DFT results

We ran r2SCAN+rVV10 on Ag2MgSiSe4 in I-42m, #121 and found that its rms displacement at 298 K (Se, c) is 0.134 Å and its rms displacement at 298 K (Se, perpendicular to c) is 0.145 Å. We ran r2SCAN on FeNi8 in I4/mmm and found that its rms displacement at 298 K (Fe, c) is 0.063 Å, its rms displacement at 298 K (Fe, perpendicular to c) is 0.064 Å, its rms displacement at 298 K (Ni, c) is 0.063 Å and its rms displacement at 298 K (Ni, perpendicular to c) is 0.063 Å. When Ni2PdF6 in P4_2/mnm, #136 is calculated with r2SCAN+U, the rms displacement at 298 K (Ni, c) is 0.073 Å, the rms displacement at 298 K (Ni, perpendicular to c) is 0.079 Å, the rms displacement at 298 K (Pd, c) is 0.073 Å, the rms displacement at 298 K (Pd, perpendicular to c) is 0.078 Å, the rms displacement at 298 K (F, c) is 0.090 Å and the rms displacement at 298 K (F, perpendicular to c) is 0.112 Å. We ran r2SCAN on YNiSi in Pnma, #62 and found that its rms displacement at 298 K (Si, a) is 0.083 Å, its rms displacement at 298 K (Si, b) is 0.070 Å and its rms displacement at 298 K (Si, c) is 0.077 Å. We ran r2SCAN+U on Li2NiW2O8 in P-1 and found that its rms displacement at 298 K (W, a) is 0.058 Å, its rms displacement at 298 K (W, b) is 0.059 Å, its rms displacement at 298 K (W, c) is 0.060 Å, its rms displacement at 298 K (O, a) is 0.078 Å, its rms displacement at 298 K (O, b) is 0.079 Å and its rms displacement at 298 K (O, c) is 0.080 Å. When RbHSO4 (rubidium bisulfate) in P2_1/c, #14 is calculated with r2SCAN, the rms displacement at 298 K (Rb, a) is 0.154 Å, the rms displacement at 298 K (Rb, b) is 0.160 Å, the rms displacement at 298 K (Rb, c) is 0.155 Å, the rms displacement at 298 K (H, a) is 0.189 Å, the rms displacement at 298 K (H, b) is 0.195 Å and the rms displacement at 298 K (H, c) is 0.193 Å. We ran r2SCAN on InPS4 in I-4 and found that its rms displacement at 298 K (In, c) is 0.127 Å, its rms displacement at 298 K (In, perpendicular to c) is 0.116 Å, its rms displacement at 298 K (P, c) is 0.108 Å, its rms displacement at 298 K (P, perpendicular to c) is 0.107 Å, its rms displacement at 298 K (S, c) is 0.142 Å and its rms displacement at 298 K (S, perpendicular to c) is 0.124 Å. When MgSbAsO6 in P-31c is calculated with r2SCAN, the rms displacement at 298 K (O, c) is 0.073 Å and the rms displacement at 298 K (O, perpendicular to c) is 0.068 Å. When SrZrSi3O9 in P-6c2, #188 is calculated with r2SCAN, the rms displacement at 298 K (Sr, c) is 0.117 Å, the rms displacement at 298 K (Sr, perpendicular to c) is 0.097 Å, the rms displacement at 298 K (Zr, c) is 0.062 Å, the rms displacement at 298 K (Zr, perpendicular to c) is 0.072 Å, the rms displacement at 298 K (Si, c) is 0.070 Å and the rms displacement at 298 K (Si, perpendicular to c) is 0.067 Å. We ran r2SCAN on CuAl2O4 (copper aluminate) in Cm, #8 and found that its rms displacement at 298 K (O, a) is 0.068 Å, its rms displacement at 298 K (O, b) is 0.069 Å and its rms displacement at 298 K (O, c) is 0.069 Å. When Sr4RuO6 in R-3c, #167 is calculated with r2SCAN, the rms displacement at 298 K (Sr, c) is 0.076 Å, the rms displacement at 298 K (Sr, perpendicular to c) is 0.080 Å, the rms displacement at 298 K (Ru, c) is 0.056 Å, the rms displacement at 298 K (Ru, perpendicular to c) is 0.060 Å, the rms displacement at 298 K (O, c) is 0.080 Å and the rms displacement at 298 K (O, perpendicular to c) is 0.088 Å. We ran r2SCAN+rVV10 on AsSBr in P2_1/c, #14 and found that its rms displacement at 298 K (Br, a) is 0.173 Å, its rms displacement at 298 K (Br, b) is 0.166 Å and its rms displacement at 298 K (Br, c) is 0.153 Å. When Ba2WO3F4 in Cc, #9 is calculated with r2SCAN, the rms displacement at 298 K (Ba, a) is 0.095 Å, the rms displacement at 298 K (Ba, b) is 0.096 Å, the rms displacement at 298 K (Ba, c) is 0.095 Å, the rms displacement at 298 K (W, a) is 0.078 Å, the rms displacement at 298 K (W, b) is 0.077 Å and the rms displacement at 298 K (W, c) is 0.069 Å. We ran r2SCAN on Ga2Ti7O6 in C2/m, #12 and found that its rms displacement at 298 K (O, a) is 0.066 Å, its rms displacement at 298 K (O, b) is 0.068 Å and its rms displacement at 298 K (O, c) is 0.066 Å. We ran r2SCAN on DyCr4Al8 in I4/mmm, #139 and found that its rms displacement at 298 K (Dy, c) is 0.075 Å, its rms displacement at 298 K (Dy, perpendicular to c) is 0.074 Å, its rms displacement at 298 K (Cr, c) is 0.066 Å, its rms displacement at 298 K (Cr, perpendicular to c) is 0.066 Å, its rms displacement at 298 K (Al, c) is 0.082 Å and its rms displacement at 298 K (Al, perpendicular to c) is 0.076 Å. When Ag2InGaSe4 in I-4, #82 is calculated with r2SCAN+rVV10, the rms displacement at 298 K (Ag, c) is 0.200 Å, the rms displacement at 298 K (Ag, perpendicular to c) is 0.204 Å, the rms displacement at 298 K (In, c) is 0.131 Å, the rms displacement at 298 K (In, perpendicular to c) is 0.134 Å, the rms displacement at 298 K (Ga, c) is 0.123 Å and the rms displacement at 298 K (Ga, perpendicular to c) is 0.124 Å. When SrCa2BiN in P4/mmm, #123 is calculated with r2SCAN+rVV10, the rms displacement at 298 K (Sr, c) is 0.076 Å, the rms displacement at 298 K (Sr, perpendicular to c) is 0.097 Å, the rms displacement at 298 K (Ca, c) is 0.113 Å, the rms displacement at 298 K (Ca, perpendicular to c) is 0.099 Å, the rms displacement at 298 K (Bi, c) is 0.103 Å and the rms displacement at 298 K (Bi, perpendicular to c) is 0.088 Å. We ran r2SCAN on Ba2Ag2SeSF2 in P4mm and found that its rms displacement at 298 K (Ag, c) is 0.139 Å, its rms displacement at 298 K (Ag, perpendicular to c) is 0.156 Å, its rms displacement at 298 K (Ba, c) is 0.103 Å, its rms displacement at 298 K (Ba, perpendicular to c) is 0.093 Å, its rms displacement at 298 K (Se, c) is 0.111 Å and its rms displacement at 298 K (Se, perpendicular to c) is 0.100 Å. We ran r2SCAN+U on LiMnVF6 in P4_2nm, #102 and found that its rms displacement at 298 K (F, c) is 0.108 Å and its rms displacement at 298 K (F, perpendicular to c) is 0.119 Å. We ran r2SCAN on wesselsite (strontium copper tetrasilicate) and found that its rms displacement at 298 K (Sr, c) is 0.089 Å, its rms displacement at 298 K (Sr, perpendicular to c) is 0.096 Å, its rms displacement at 298 K (Cu, c) is 0.105 Å, its rms displacement at 298 K (Cu, perpendicular to c) is 0.068 Å, its rms displacement at 298 K (Si, c) is 0.090 Å and its rms displacement at 298 K (Si, perpendicular to c) is 0.074 Å. When AgInGeS4 in I-4, #82 is calculated with r2SCAN+rVV10, the rms displacement at 298 K (Ag, c) is 0.162 Å, the rms displacement at 298 K (Ag, perpendicular to c) is 0.172 Å, the rms displacement at 298 K (In, c) is 0.130 Å, the rms displacement at 298 K (In, perpendicular to c) is 0.117 Å, the rms displacement at 298 K (Ge, c) is 0.109 Å and the rms displacement at 298 K (Ge, perpendicular to c) is 0.116 Å. We ran r2SCAN on SrTeO4 (strontium tellurate) in Pbcn, #60 and found that its rms displacement at 298 K (Sr, a) is 0.087 Å, its rms displacement at 298 K (Sr, b) is 0.085 Å, its rms displacement at 298 K (Sr, c) is 0.118 Å, its rms displacement at 298 K (Te, a) is 0.082 Å, its rms displacement at 298 K (Te, b) is 0.075 Å and its rms displacement at 298 K (Te, c) is 0.065 Å. When BeGeN2 in Pna2_1, #33 is calculated with r2SCAN, the rms displacement at 298 K (Be, a) is 0.067 Å, the rms displacement at 298 K (Be, b) is 0.065 Å, the rms displacement at 298 K (Be, c) is 0.067 Å, the rms displacement at 298 K (Ge, a) is 0.049 Å, the rms displacement at 298 K (Ge, b) is 0.050 Å and the rms displacement at 298 K (Ge, c) is 0.050 Å. When CrVS4 in P-6m2 is calculated with r2SCAN+rVV10, the rms displacement at 298 K (Cr, c) is 0.090 Å, the rms displacement at 298 K (Cr, perpendicular to c) is 0.070 Å, the rms displacement at 298 K (V, c) is 0.098 Å, the rms displacement at 298 K (V, perpendicular to c) is 0.066 Å, the rms displacement at 298 K (S, c) is 0.092 Å and the rms displacement at 298 K (S, perpendicular to c) is 0.081 Å.